DFT results

Calculations on a nanosheet of CaSn₂Br₆ (space group C2/m) (N = 2 layers) with HSE06 yield a theoretical band gap E_g of 3.31 eV.
Calculations on a neutral missing phosphorus atom (next to 3 Al and 1 In) in InAl₅P₆ (space group C222) (24-site supercell) with r2SCAN yield a net spin magnetisation per cell of 0.997 Bohr magnetons and a highest spin moment of any atom of 0.079 Bohr magnetons.
With r2SCAN+D3(BJ), we obtain for a neutral missing tantalum atom in TaSe₂H (space group R3m) (28-atom supercell, referenced to the pure elements) (remark: doubtful) an energy of formation of 8.07 eV.
Calculations on Ca₂RhN₂ (space group I4/mmm) with optB88-vdW yield a compression modulus of 90 GPa.
With HSE06, we obtain for germanium at the arsenic position (site 1 of 3) in ordered GaP₀.₁₂₅As₀.₈₇₅ (space group Fmm2) (1 of 21 replaced) a theoretical largest energy gap near the Fermi level of 1.376 eV and a theoretical energy gap between occupied and unoccupied states of 0.000 eV.
With r2SCAN, we obtain for selenium at the sulfur position (site 2 of 4) in HgZn₂S₂Te (space group P3m1) (6.25% Se doping) (remark: doubtful: the cells may differ in a second way, such as a distortion that only some of them made, so their differences needn't come from the stated change) a theoretical energy gap between occupied and unoccupied states of 0.056 eV.
Calculations on ordered Cd₀.₄Zn₀.₆Se₀.₄Te₀.₆(010) surface (space group Cm) (4.3 Å slab) with PBEsol+D3 yield an ionization potential (IP) of 5.50 eV.
With LDA, we obtain for AgAuInBSe₄ (space group I-4) (remark: doubtful: it includes the strain energy of another functional's geometry) a mixing enthalpy with respect to I-4 Ag₂InBSe₄ and I-4 Au₂InBSe₄ of -8.682 meV atom⁻¹.
Calculations on Ta₂Se₃(010) surface (space group P2₁/m) (8.4 Å slab) with PBEsol yield a vacuum work function of 4.49 eV.
With rigid-ion Morse (force field), we obtain for Ba₃Sr₂CaO₆ (space group C2) an atomic volume of 18.2 Å^3/atom.
With PBEsol, we obtain for Ti4GaC2As (space group P-6m2) an electronic DOS in a window of about ±0.2 eV centered on the Fermi energy of 0.554 states/eV per atom, a polycrystalline shear modulus in the Voigt-Reuss-Hill approximation of 85.17 GPa, a VRH-averaged elastic modulus E of 217.3 GPa, an elastic stiffness c11 of 247.4 GPa, an elastic stiffness c12 of 137.3 GPa and an elastic stiffness c13 of 101.0 GPa.
With optB88-vdW, we obtain for Ni substituting for Mn (next to 8 Al and 4 Mn) in Mn5Al8 (space group R3m) (1 in 10) an electronic DOS in a window of about ±0.4 eV centered on the Fermi energy of 0.655 states/eV per atom, a net spin magnetisation per cell of 0.022 Bohr magnetons and a highest spin moment of any atom of 0.011 Bohr magnetons.
With AM05+SOC, we obtain for magnesium at the tungsten position in scheelite-type BaWO₄ (space group I4₁/a) (25% Mg doping) a net spin magnetisation per cell of 3.999 Bohr magnetons, a highest spin moment of any atom of 0.749 Bohr magnetons and a magnitude of the largest atomic orbital magnetic moment of 0.005 Bohr magnetons.
With PET-OMat-S (machine-learned potential), we obtain for PdFeTe₂ (space group P-3m1) a formation energy of -0.13 eV atom⁻¹.
With HSEsol, we obtain for neutral interstitial copper in TaSn₃S₈ (space group P2/m) (24-site supercell) an electronic DOS in a window of about ±0.4 eV centered on the Fermi energy of 0.165 states/eV per atom.
Calculations on tin at the calcium position in Ca₂CuO₃ (space group Immm) (1 of 10 replaced) with HSE12s yield an electronic DOS in a window of about ±0.4 eV centered on the Fermi energy of 0.108 states/eV per atom.
With HSE06, we obtain for Se substituting for Cl in CsMgTlCl6 (space group P312) (1 in 18) a theoretical largest energy gap near the Fermi level of 2.798 eV, a theoretical energy gap between occupied and unoccupied states of 1.892 eV, a net spin magnetisation per cell of 1 Bohr magnetons and a highest spin moment of any atom of 0.683 Bohr magnetons.
With TM, we obtain for Hf₃Pd₂CuZn₃ (space group P-62m) an electronic DOS in a window of about ±0.4 eV centered on the Fermi energy of 0.610 states/eV per atom.
Calculations on MgIrZn₂O₆ (space group R3) with r2SCAN+rVV10+SOC yield an electronic DOS in a window of about ±0.4 eV centered on the Fermi energy of 0.440 states/eV per atom.
With PBEsol+SOC, we obtain for K₃FeO₂ (space group P4₁2₁2) a highest spin moment of any atom of 2.735 Bohr magnetons and a magnitude of the largest atomic orbital magnetic moment of 0.031 Bohr magnetons.
With r2SCAN, we obtain for ZnHf₂O₅ (space group Cmcm) an atomic volume of 13.2 Å^3/atom.
With HSE12s, we obtain for VCoGe(100) surface (space group Pnma) (14.9 Å slab) a theoretical band gap E_g of 0.00 eV.
With r2SCAN+SOC, we obtain for a neutral missing germanium atom (8-fold site) in SrMg₄Ge₃ (space group P4/mmm) (32-atom supercell, referenced to the pure elements) (remark: doubtful: it includes the strain energy of another functional's geometry) an energy of formation of 2.45 eV.
Calculations on V₂TiO₅(001) surface (space group Cmcm) (4.9 Å slab) with HSE06 yield a mean nearest-neighbour distance of 1.842 angstrom, a film thickness (nucleus to nucleus) of 3.173 angstrom and a separation of the closest pair of atoms of 1.760 angstrom.
Calculations on a (100) slab of Sr₂In₂O₅ (film thickness ~14 Å, plane indexed on the ordered lattice) with rev-vdW-DF2 yield an E_vac − E_CBM of 2.96 eV.
Calculations on the (001) surface of V4GaS8 (space group F-43m) (14.3 Å film) with PBEsol yield an electronic DOS in a window of about ±0.2 eV centered on the Fermi energy of 0.607 states/eV per atom.
With r2SCAN, we obtain for CsRb₂Ag₃As₂ (space group R-3m) a theoretical largest energy gap near the Fermi level of 1.582 eV and a theoretical energy gap between occupied and unoccupied states of 1.582 eV.
Calculations on manganese at the titanium position (site 1 of 2) in Ti₃Pt₂PdZn₂Al (space group Amm2) (16.7% Mn doping) with HISS yield a spin polarisation of the electronic states near the Fermi level of 20.74 %, a net spin magnetisation per cell of 1.13 Bohr magnetons and a highest spin moment of any atom of 4.477 Bohr magnetons.
Calculations on ordered Sn₀.₄Si₀.₆ (space group I-4m2) with vdW-DF2 yield a theoretical energy gap between occupied and unoccupied states of 0.000 eV.
With r2SCAN+rVV10, we obtain for iodine at the tellurium position in Y₂BiTe (space group R-3m) (1 of 7 replaced) an electronic DOS in a window of about ±0.4 eV centered on the Fermi energy of 0.442 states/eV per atom.
Calculations on the (110) surface of Pb2CdSnTe4 (space group P4mm) (12.6 Å film) with r2SCAN yield an ionization potential (IP) of 4.34 eV.
Calculations on ordered CdTe₀.₁₂₅Se₀.₅S₀.₃₇₅ (space group P3m1) with r2SCAN yield an atomic volume of 28.3 Å^3/atom.